Simulation summary

Within DFT-PBEsol, hexagonal Zr6FeSn2 (space group No. 189) is found to have a mean density of states in a window of roughly ±0.4 eV centred on E_F of 1.035 states/eV per atom.